Simulation summary

Calculations on tetragonal ZrOS (space group P4/nmm) with HSE06@PBE yield a calculated largest Eg near the Fermi energy of 1.904 eV and a calculated HOMO-LUMO gap of 1.904 eV. With HSEsol, we obtain for As1 Cd1 Cs4 P1 (space group R3m) a calculated largest Eg near the Fermi energy of 1.248 eV and a calculated HOMO-LUMO gap of 1.248 eV. Calculations on Cl substituting for O (site 1 of 3) in Ta2O5 (space group Pbam) (1 in 20) with DFT-PBE yield a calculated largest Eg near the Fermi energy of 3.054 eV and a calculated HOMO-LUMO gap of 0.000 eV. In experiments on undoped Ta2O5 (phase not stated), the band gap is 3.9 eV. Calculations on a 2D sheet of Mo2 O8 Zr1 with LAK yield a calculated largest Eg near the Fermi energy of 3.710 eV and a calculated HOMO-LUMO gap of 3.710 eV. With DFT-PBE, we obtain for S_N in N2 O1 Si2 (space group Cmc2₁) (site fraction 1/12) a calculated largest Eg near the Fermi energy of 2.693 eV and a calculated HOMO-LUMO gap of 1.018 eV. With AM05, we obtain for In4 N15 S1 Sc4 Y8 (space group I4mm) a calculated largest Eg near the Fermi energy of 0.411 eV and a calculated HOMO-LUMO gap of 0.000 eV. With HSE06+D3(BJ), we obtain for neutral Sᵢ in Li2 S1 (space group I4/mmm) (48-atom supercell at -1% (001) epitaxial strain) a calculated largest Eg near the Fermi energy of 3.607 eV and a calculated HOMO-LUMO gap of 3.607 eV. With DFT-PBEsol, we obtain for Ag_Cd in chalcopyrite CdSiAs₂ (site fraction 1/8) a calculated largest Eg near the Fermi energy of 0.549 eV and a calculated HOMO-LUMO gap of 0.000 eV. In the lab, undoped CdSiAs2 (chalcopyrite, I-42d) shows a band gap of 1.55 eV (at Γ). Calculations on GeSi5 (space group P3m1) with DFT-HSE06 yield a calculated largest Eg near the Fermi energy of 0.990 eV and a calculated HOMO-LUMO gap of 0.990 eV. Calculations on Al1 Mn1 O3 (space group P-1) with HSEsol yield a calculated largest Eg near the Fermi energy of 3.353 eV, a calculated HOMO-LUMO gap of 3.353 eV and a maximum site-projected spin moment of 3.246 Bohr magnetons. Calculations on Si substituting for Al (site 1 of 2) in InAl2GaO6 (space group R3) (12.5% Si) with TPSS yield a calculated largest Eg near the Fermi energy of 2.746 eV and a calculated HOMO-LUMO gap of 0.000 eV. Calculations on neutral Oᵢ in theta-Al₂O₃ (30 atoms/cell) with PBE0@PBE yield a calculated largest Eg near the Fermi energy of 6.965 eV and a calculated HOMO-LUMO gap of 6.965 eV. Experimentally, undoped Al2O3 (θ, C2/m) has a band gap of 7.4 eV. Calculations on B1 ZnO with HSE06+D3(BJ)-ATM yield a calculated largest Eg near the Fermi energy of 2.752 eV and a calculated HOMO-LUMO gap of 2.752 eV. As measured, ZnO (phase not stated) has a band gap of 3.2 eV (near room temperature). With HSE06@PBE, we obtain for neutral Ge_Si (next to 3 Ge and 1 Si) in Ge1 Si1 (space group Pmc2₁) (24 atoms/cell) a calculated largest Eg near the Fermi energy of 1.143 eV and a calculated HOMO-LUMO gap of 1.143 eV. Measurements on Si0.5Ge0.5 (alloy, amorphous) find an optical gap of 1.43 eV (film, hydrogenated a-Si,Ge:H, about 50 at.% Ge, magnetron sputtered, Tauc plot). With DFT-PBEsol, we obtain for Al5 As7 Ga2 (space group P1) a calculated largest Eg near the Fermi energy of 1.358 eV and a calculated HOMO-LUMO gap of 1.358 eV. With DFT-PBE, we obtain for neutral Oᵢ in K2 Nb1 O6 Ta1 (space group P4/mmm) (30 atoms/cell) a calculated largest Eg near the Fermi energy of 0.466 eV and a calculated HOMO-LUMO gap of 0.466 eV. In the lab, undoped KTa0.5Nb0.5O3 (alloy) shows a band gap of 3.6 eV.